First-principles data

SrIn2O4 (strontium indate) [C2/m, No. 12] (using the SrBi2O4 cell parameters) was studied in r2SCAN+D3(BJ), where its avg. NN distance r_NN equals 2.169 Å and its mean distance d_avg of the 4 nearest atoms from the In site equals 2.212 Å.
A two-dimensional crystal of FeCl2 (ferrous chloride) was studied in PBEsol, where its avg. NN distance r_NN equals 2.429 Å, its distance between the outermost atomic planes equals 2.810 Å, its lattice constant a equals 3.432 Å and its mean distance d_avg of the 4 nearest atoms from the Fe site equals 2.429 Å.
Within r²SCAN, BaLa2Hg4 [Immm] (on the lattice of BaSr2Hg4) is found to have an avg. NN distance r_NN of 3.212 Å and a mean distance d_avg of the 7 nearest atoms from the La site of 3.342 Å.
Within r²SCAN, C2 Si1 Ta1 [P3m1, No. 156] (+1.6% biaxial (0001) strain at constant perpendicular cell length) is found to have an avg. NN distance r_NN of 1.979 Å, a shortest bond length from Ta to its first coordination sphere of 2.051 Å and a longest center-to-vertex distance in the Ta coordination polyhedron of 2.224 Å.
Bi3 Cd4 Cs1 [P4/mmm, No. 123] (+2.4% axial strain along [110] at fixed cross-section) was studied in r²SCAN, where its avg. NN distance r_NN equals 3.133 Å, its shortest bond length from Cd to its first coordination sphere equals 2.976 Å and its longest center-to-vertex distance in the Cd coordination polyhedron equals 3.831 Å.
Cu1 Ti3 [Pm-3m, No. 221] (+1% biaxial (110) strain at constant perpendicular cell length) was studied in PBEsol, where its avg. NN distance r_NN equals 2.770 Å, its shortest bond length from Ti to its first coordination sphere equals 2.770 Å and its longest center-to-vertex distance in the Ti coordination polyhedron equals 2.798 Å.
B6 Hf2 Mg1 [P6/mmm, No. 191] (using the MgNb2B6 cell parameters) was studied in r²SCAN, where its avg. NN distance r_NN equals 1.997 Å and its mean distance d_avg of the 12 nearest atoms from the Hf site equals 2.444 Å.
Within PBEsol, S2 Se1 Y2 [Immm, No. 71] (using the Bi2S2Se cell parameters) is found to have an avg. NN distance r_NN of 2.753 Å and a mean distance d_avg of the 6 nearest atoms from the Y site of 2.818 Å.
Within r²SCAN, Nb5 W2 [R-3m, No. 166] (using the V5W2 cell parameters) is found to have an avg. NN distance r_NN of 2.583 Å and a mean distance d_avg of the 8 nearest atoms from the Nb site of 2.631 Å.
Mo1 Nb2 Ru1 [P4/mmm, No. 123] (using the Nb2MoCo cell parameters) was studied in r²SCAN, where its avg. NN distance r_NN equals 2.729 Å and its mean distance d_avg of the 14 nearest atoms from the Ru site equals 2.917 Å.
Within r²SCAN, Cu1 Fe1 Ta2 [P4/mmm, No. 123] (using the Hf2FeCu cell parameters) is found to have an avg. NN distance r_NN of 2.729 Å and a mean distance d_avg of the 14 nearest atoms from the Ta site of 2.931 Å.
Within HSE06, Br4 Fr3 K1 [Cmmm, No. 65] (+3% axial strain along [010] at fixed cross-section) is found to have an avg. NN distance r_NN of 3.616 Å, a shortest bond length from K to its first coordination sphere of 3.523 Å and a longest center-to-vertex distance in the K coordination polyhedron of 3.626 Å.
Within r²SCAN, Ti5Rh4Al [P4/mmm] (on the lattice of Ti5Mo4Al) is found to have an avg. NN distance r_NN of 2.727 Å and a mean distance d_avg of the 14 nearest atoms from the Rh site of 2.912 Å.
Within r²SCAN, Fe8 Mn1 Pd1 Pt2 [Amm2, No. 38] (applied [001]–[010] shear of +2.25%) (remark: not the ground state) is found to have an avg. NN distance r_NN of 2.543 Å, a shortest bond length from Fe to its first coordination sphere of 2.515 Å and a longest center-to-vertex distance in the Fe coordination polyhedron of 2.831 Å.
Within r²SCAN, In4BNP4 [R3m] (on the lattice of Ga4BNP4) is found to have an avg. NN distance r_NN of 2.124 Å and an avg. 1NN shell distance (In site) of 2.255 Å.
Rh2 Sn1 U2 [P4/mbm, No. 127] (+4.5% biaxial (001) strain at constant perpendicular cell length) was studied in PBEsol, where its avg. NN distance r_NN equals 2.858 Å, its shortest bond length from U to its first coordination sphere equals 2.806 Å and its longest center-to-vertex distance in the U coordination polyhedron equals 2.961 Å.